DFT results

When MoO2Cl2 adsorbed on a full inhibitor layer of butyl(dimethylamino)dimethylsilane (bound by SiMe2(nBu)(NMe2) + H* → SiC6H15* + C2H7N; 2.1 per nm²) on a-SiO2 with a surface OH coverage of 4.1 per nm² (1.45 nm² surface unit cell, gas-phase pressure of 10 Pa) is calculated with transition-state theory on HSE06-D3(BJ)//r2SCAN+rVV10 (remark: not checked against measurements; one patch of a glass that a learned potential made; the slab has a lower form; with estimated vibrations), the log10 of the equilibrium fractional coverage by the intact molecule, ignoring reactions (400 °C) is -8.2.